First-principles data

| crystal | symmetry | functional | result |
|---|---|---|---|
| MnPd7Ge2 | I4/mmm | r2SCAN meta-GGA | mean Bader basin volume (Mn) 11.3 Å³; mean Bader basin volume (Pd) 17.3 Å³; mean Bader basin volume (Ge) 12.7 Å³ |
| HfZr2TiN4 | P2/m | r2SCAN meta-GGA | electrons per atom (filled shells, Hf 5d) 2.3; band centre from the Fermi level (filled shells, Hf 5d) -4.95 eV; electrons per atom (filled shells, Zr 4d) 2.5; band centre from the Fermi level (filled shells, Zr 4d) -4.32 eV; electrons per atom (filled shells, Ti 3d) 2.5; band centre from the Fermi level (filled shells, Ti 3d) -3.54 eV |